monoclinic Zn3SeS2 [Cc] / r2SCAN / shear modulus 34 GPa / Young's modulus 88 GPa
cubic SnNiTh [F-43m] / r2SCAN / shear modulus 53 GPa / Young's modulus 136 GPa
TiTeCl3F5 [Cm] / r²SCAN+D3 / shear modulus 9 GPa / Young's modulus 23 GPa
GdBiFe2O6 [Pmn21] / r2SCAN / shear modulus 77 GPa / Young's modulus 202 GPa
MgPtIn [F-43m] / r2SCAN / shear modulus 24 GPa / Young's modulus 67 GPa
cubic CoSe [F-43m] / r2SCAN / shear modulus 28 GPa / Young's modulus 72 GPa
orthorhombic MoW2Ta3N4 [Amm2] / r2SCAN / shear modulus 185 GPa / Young's modulus 470 GPa
monoclinic MoBaO4 [P2_1/c] / r²SCAN+U / shear modulus 16 GPa / Young's modulus 44 GPa
sphalerite-type CdTe / r²SCAN+rVV10 / shear modulus 14 GPa / Young's modulus 37 GPa [lab value: shear modulus 13.9 GPa (polycrystal), Young's modulus 37 GPa (zincblende)]
monoclinic V3NbO8 [Cm] / r²SCAN+U / shear modulus 56 GPa / Young's modulus 151 GPa
Nb8Mo6O7 [P4/mmm] / r2SCAN / shear modulus 123 GPa / Young's modulus 318 GPa
orthorhombic Sn2Rh3TiZr2Li3Ge [Imm2] / r²SCAN+rVV10 / shear modulus 73 GPa / Young's modulus 187 GPa